Calculated properties

compound & space group & case & functional & d_min(F–Ta), q = -1 [Å] \\
\hline
orthorhombic tantalum(V) nitride (Ta3N5) & Cmcm & fluorine in an interstitial position (F_{i}) & DD-RSH-CAM & 2.14 \\